Calculated properties

With HSE06 on r²SCAN+rVV10 geometries, we obtain for layered hexagonal (held flat) ZnO with Hf on 2.08% of the cation sites and compensating vacancies on 2.08% of the cation sites (stress-free, one quasi-random Zn46HfO48 cell) (remark: not checked against measurements) an energy referenced to the wurtzite polymorph of 97.3 meV per formula unit. With harmonic transition-state theory on RPBE//rev-vdW-DF2, we obtain for breakdown of SiClCH₃ already adsorbed on Co/Si-terminated CoSi₂(110) into CH₃* and SiCl* a log10(k$_f$/s⁻¹) at 200 °C of 2.3, a log10(k$_f$/s⁻¹) at 300 °C of 4.0, a log10(k$_f$/s⁻¹) at 400 °C of 5.2 and a 300 °C reverse rate constant per site at unit coverages, log10(k/s⁻¹) of 2.3. Calculations on an extra Mo atom in amorphous SiO2 of ordinary density, built by bond switching (charge +3, mean over cells' lowest sites) with DFT-r2SCAN (remark: the glass is a bond-switching model) yield a Bader charge of Mo of 1.98 e and a spin moment of the whole cell (N↑ − N↓) of 3 μ_B. With r²SCAN-D4/SMD//B3LYP-D4, we obtain for the neutral aqueous hydrolysis of Si(SiH$_3$)$_3$-H (a molecular model of silicon) at the Si–H bond (4 further explicit waters, in pure water, associative path) (remark: this method missed its lab check; the change with temperature is unreliable) a lg(k/s⁻¹) per bond from Eyring theory in pure H2O at 80 °C of -5.1 and a lg(k/s⁻¹) per bond from Eyring theory in pure H2O at 160 °C of -3.6. Calculations on the reaction OH* + H* → O* + H2(g) (elimination from an adsorbed fragment; the group's H leaves with the other site's H) at two bonded surface atoms (In-OH and N-H) on InN (10$\bar{1}$0) surface, otherwise clean (1.61 nm² cell) with RPBE//r²SCAN+rVV10 (remark: not checked against measurements; the surface rearranged as it relaxed) yield an overall reaction energy to separated products, best site found of 4.02 eV. With r²SCAN+rVV10, we obtain for the etch step *Zn + *OH + HF(g) + HF(g) → *Zn-F + HF(g) + H2O(g) (HF turning OH into H2O, with a second HF as the proton's relay) on hydroxylated wurtzite ZnO(0001) with 5.6 bridging OH per nm² (1.08 nm² cell) (remark: the polar slab has an unscreened field) a zero-point energy correction to the reaction energy from separated reactants to separated products of 0.03 eV. Calculations on gaseous AlF(OH)2 (name: fluorodihydroxoaluminium) with binary-encounter-Bethe (BEB) theory on G0W0 levels//ωB97X-D3(BJ) (remark: this method missed its lab check) yield a peak electron-impact TICS of 7.44 Å². With ωB97M-V//ωB97X-D3(BJ), we obtain for the gas-phase dissociation W(CO)5(PMe3)⁺ → W(CO)4(PMe3)⁺ + CO (remark: not checked against measurements; far from the other functionals) a fragmentation energy at 0 K of 1.74 eV. With ωB97M-V with measured sublimation enthalpies and rev-vdW-DF2's formation energy of the solid, we obtain for the reaction Ni(EtCp)2(g) + SiH4(g) → NiSi(s) + EtCpH(g) + cyclo[C(CHCH3)CHCHCHCH](g) + 2 H2(g) (EtCpH: 1-ethylcyclopentadiene) (remark: this method missed its lab check) a 298 K reaction enthalpy of -0.78 eV. With DFT (LDA), we obtain for a bilayer of GaSe-type GaInS2 (S-In-Ga-S from the bottom) on PtSe2 sliding from AbC AbbA to AbC BccB stacking (sites lettered from the bottom, anions in capitals, strained to a common lattice) (remark: not checked against measurements; the LDA lacks long-range dispersion) an interlayer binding energy (in AbC AbbA stacking) of 11.12 meV/Å². With r²SCAN with half a core hole, we obtain for an O atom (neighbours Ga at 1.85 Å (which has 4 O), Ga at 1.87 Å (4 O), Ga at 1.91 Å (4 O)) in gallium zinc oxide (amorphous, 5 Ga per 1 Zn) (defect-free, quenched sample 4, 1 eV broadening, energy scale calibrated to ZnO's measured peak) (remark: not checked against measurements; a learned potential made the glass) an O K-edge absorption intensity at the top of peak 1 of 4 (as a cross section) of 1.27 Mb, an oxygen K-edge photoabsorption cross section at peak 2 of 4 of 1.02 Mb, a photoabsorption cross-section σ at the 3rd of 4 O K-edge peaks of 0.98 Mb and an O K-edge XAS peak cross-section (peak 4 of 4) of 0.51 Mb. Calculations on a Si atom (in Cl2Si; bonded to 2 Cl, and to 2 O of the surface) of the adsorbed product of the step SiCl3* → SiCl2* + Cl* (earlier: Si2Cl6 dissociates at its bond to SiCl3; SiCl3 = trichlorosilyl) on HfO$_2$($\bar{1}$11) (monoclinic, clean surface) (coverage 0.76 per nm²) with PBEsol ΔSCF on r²SCAN+rVV10 geometries (remark: its lab check passed, but had no case like this; the product may have lower forms) yield a Si 2p3/2 binding energy (referenced to the vacuum level of the adsorbate-free surface, calibrated to one measured line) of 108.09 eV. Calculations on the reaction O(g) → O(surface) on Ge(111), with one H on each top Ge atom, after adsorbing 0.8 O per nm² (1.25 nm² cell) with HSE06//r²SCAN+rVV10 (remark: r2SCAN+rVV10 missed its lab check on metals) yield a ΔE$_r$ averaged over coverage from 0 to this value of -5.16 eV. With HISS, we obtain for the point defect $\mathrm{Ta_{Hf}}$ in hafnium zirconate (Pc, monoclinic) (net spin 2 μB at charge -1 and 1 μB at charge -2) (remark: one charge is never the lowest (negative U); this method missed its lab check) a trap level E$_t$ − E$_v$ (−1/−2) of 6.14 eV and a trap depth E$_c$ − E$_t$ (−1/−2) of 0.35 eV. With DFT-HSE06, we obtain for N-on-O substitution close to the Al$_2$O$_3$/Al$_{0.25}$Ga$_{0.75}$N(0001) heterointerface (1.1 Å into the amorphous Al2O3 from interface 2, the N face, (000-1), of Al0.25Ga0.75N against Al2O3, at a site bonded to 3 Al) (remark: one site in one model; shallow levels aren't counted) a stable charge state q at E$_F$ = E$_V$ (Al$_{0.25}$Ga$_{0.75}$N) of 1 e and a thermodynamically stable charge state at E$_F$ = E$_{CBM}$ in Al$_{0.25}$Ga$_{0.75}$N of -1 e. With PBEsol ΔSCF on r²SCAN+rVV10 geometries, we obtain for an F atom (bonded to C, and to Ti of the surface; one of 2 alike) of intact adsorbed CF2 on TiN(100) (clean surface) (coverage 0.86 per nm²) (remark: not checked against measurements) a F 1s binding energy shift relative to F bonded to C in gas-phase CF$_2$ (work function of the adsorbate-free surface added) of -6.28 eV. With DD-RSH-CAM, we obtain for the point defect $\mathrm{As_{Mg}}$ in cubic MgZn$_7$Se$_8$ (F$\bar{4}$3m, cubic) (an ordered alloy) a lower limit of the stable charge states of -1 e. Calculations on an O atom (of a hydroxyl; neighbours Ga at 1.91 Å (which has 4 O), Zn at 2.23 Å (5 O), In at 2.30 Å (6 O); H at 1.012 Å; 1.01 Å from the defect) at interstitial H (charge +1; as a hydroxyl; nearest metals Ga at 2.2 Å, Zn at 2.4 Å, Zn at 2.6 Å, Ga at 2.9 Å and In at 2.9 Å) in amorphous In-Ga-Zn oxide (In:Ga:Zn = 2:1:3) with r²SCAN ΔSCF (remark: a learned potential made the glass; without the cell's charged background, about 0.2 eV higher per unit of positive charge) yield a ΔE$_B$(O 1s) with respect to the pristine-film O average of 1.71 eV. With B3LYP-D4/C-PCM, we obtain for the first transition state in the aqueous oxidation of the Ge-Si bond of GeH(SiH3)(OH)-SiH3 (a cluster model of SiGe) by peracetic acid with HF (3 further explicit waters, etchant at 1 mol/L, its parts already together, multistep oxidation; at this point: Si-O forms and 3 H transfers) a r(Ge–Si_leaving) of 2.406 Å and an imaginary frequency magnitude of 143 cm⁻¹. Calculations on an O atom (bonded to 1 In and 2 Ga; 3.00 Å from the defect) at interstitial H (charge -1; as a hydroxyl; nearest metals Ga at 2.5 Å, In at 2.6 Å, Zn at 2.6 Å, Zn at 3.0 Å and In at 3.1 Å) in amorphous indium gallium zinc oxide with an atomic ratio of In:Ga:Zn = 3:2:1 with DFT-r2SCAN (remark: such values missed their lab check; a learned potential made the glass; it may ionize in a larger cell; metals trap two of the electrons, and in HSE06 such forms are almost never as stable as charge +1; includes a lasting rearrangement of the glass; the sign means little, as η is near 1) yield a ¹⁷O quadrupolar coupling constant C_Q of -4.08 MHz and an EFG asymmetry parameter η of 0.97. With ωB97M-V/SMD//B3LYP-D4, we obtain for the aqueous cleavage of the Ge-Ge bond of Ge(OH)2-Ge on an edge of a ten-atom cage cut from germanium and capped with H, as on a (100) face (a cluster model of germanium) by HF2⁻ (3 further explicit waters, etchant at 1 mol/L, associative path) (remark: this method missed its lab check) a G$_{rel}$ of the reactant complex (RC) at 25 °C, with the infinitely separated reactants set to zero of 17.2 kJ/mol, a first transition-state free energy with respect to infinitely separated reactants (germanium–fluorine bond formation and hydrogen transfer, 25 °C) of 43.8 kJ/mol, a free energy of intermediate 1 (adduct) at 25 °C with respect to the separated reactants of 33.8 kJ/mol, a G(TS2) − G(separated reactants) for Ge–Ge cleavage with H transfer at 25 °C of 101.6 kJ/mol, a G(INT2) − G(separated reactants) at 25 °C (bond broken, new group on the center) of 94.5 kJ/mol and a free energy of the third transition state (2 hydrogen transfers) relative to the isolated reactants at 25 °C of 115.1 kJ/mol. With r²SCAN on HSE06 geometries, we obtain for the $\mathrm{Zr_{Al}}$-$\mathrm{N_{O}}$ associate in sapphire (aluminum(III) oxide) (charge +1, spin 1/2, about C1 symmetry, nucleus: Al with 5 O at 1.81 to 2.03 Å and 1 N at 1.93 Å, 1.93 Å from the atom with the most spin) (remark: the isotropic part lacks core polarization) a ²⁷Al isotropic hyperfine coupling constant of -24.6 MHz and a ²⁷Al anisotropic hyperfine constant b (A∥ = a + 2b) of 1.09 MHz. Calculations on the first transition state in the aqueous cleavage of the In-O bond of In(OH)2(H2O)-OSn(OH)3 (a cluster model of an oxide of In, Ga, Zn or Sn, such as IGZO or ITO) by HCl (3 further explicit waters, etchant at 1 mol/L, its parts already together, a path on which the metal first binds the new group; at this point: In-Cl forms) with B3LYP-D4/C-PCM yield an imaginary frequency magnitude of 57 cm⁻¹. With PBEsol on rescaled r²SCAN geometries, we obtain for an additional F atom in a-Al$_{60}$Ti$_{40}$ (in one cell, at the highest saddle of the easiest endless path, with nearby atoms Al 1.91, Al 1.99, Ti 2.09 Å away, without zero-point energy) (remark: not checked against measurements; for H in metallic glasses such barriers are mostly above the measured ones; a learned potential made the glass) an energy barrier to permeation per permeating atom measured from gas-phase F$_2$ of -2.06 eV and a diffusion activation energy of 1.47 eV.